{"compound": "TaNbRuCu", "space_group": "P2/m", "method": "HSE06", "remark": "without LO-TO splitting", "highest optical phonon frequency at Γ [cm-1]": 245}
{"compound": "Ca4Pt2FeNiN2", "space_group": "I4/mmm", "system": "+1.6% biaxial strain in the (001) plane, other dimensions held", "method": "PBEsol", "remark": "without LO-TO splitting", "highest optical phonon frequency at Γ [cm-1]": 870}